clean (110) surface of RuAl, surface Ru atom (bonded to 6 Al and 4 Ru, and to N of the adsorbate; 0.3 Å above the adsorbate-free surface's top heavy atom; one of 2 alike) beside intact adsorbed ZrCp(NMe2)3, coverage 1.00 × 10¹⁴ cm⁻²; r2SCAN ΔSCF on r2SCAN+rVV10 geometries (remark: its lab check passed, but had no case like this); XPS chemical shift of Ru 3d5/2 from the substrate component 0.30 eV; Ru 3d5/2 initial-state shift vs. the substrate line 0.35 eV; Ru 3d5/2 core-level shift from the substrate line (final-state part only) -0.05 eV